DFT results

ruthenium(III) iodide (P-31m, no. 162) was studied in r²SCAN+D3(BJ), where its unit-cell parameter a equals 6.823 angstrom and its c-axis lattice parameter equals 6.511 angstrom.

ordered Al0.5Ga1.5GeO5 (Cm, no. 8) was studied in MACE-MPA-0+D3(BJ) (machine-learned potential), where its polycrystalline transverse sound velocity equals 3.852 km/s and its Debye temperature from elastic constants equals 582.8 K.

A two-dimensional structure of InRhF6 (C2/m, no. 12) (1 layer) was studied in rVV10, where its formation energy from the elements equals -2.0 eV/atom.

The (11-20) surface of MgCu2Se2 (R-3m) (11.7 Å film) was studied in HSE06, where its surface energy per unit area equals 0.5 J/m^2.

Within PBEsol+DMFT, FePd5Sb (P4/mmm) is found to have a max. long-lived d moment (PM state) of 3.056 Bohr magnetons and a maximum short-time (τ = 0) d-shell moment of 3.148 Bohr magnetons.

Within HSE12s+SOC, the (11-20) surface of CaHgBr2 (R-3m) (10.4 Å film) (remark: doubtful: the result may owe much to the strain of another method's geometry) is found to have an electron affinity χ of 2.4 eV.

In the lab, undoped MgTiO3 (R-3) shows a band gap of 3.7 eV (298 K). Within HSE06, Ir on the Ti site in lithium niobate-type magnesium titanate (25% Ir) is found to have a calculated widest gap in the density of states around EF of 1.454 eV, a calculated energy separation between the highest filled and lowest empty states of 1.454 eV, a net magnetic moment of the simulation cell (spin only) of 1 Bohr magnetons and a maximum spin magnetic moment on a single atom of 0.571 Bohr magnetons.

Pt on the Ni site in Fe3Ni (Pm-3n, no. 223) (12.5% Pt) was studied in PBEsol+DMFT, where its max. long-lived d moment (PM state) equals 2.072 Bohr magnetons and its maximum short-time (τ = 0) d-shell moment equals 2.510 Bohr magnetons.